Crystal  Symmetry  Case  Theory  V/N [A^3/atom]
SrIrPdO6  No. 149  -  N12  13.8
LaPtSbO6  No. 149  -1.6% (10-10) biaxial strain  GGA-PBEsol  13.6
CoPt5Cu4  No. 123  -  GGA-PBEsol  13.2
Lu4SbSe3  No. 139  -  r²SCAN  23.6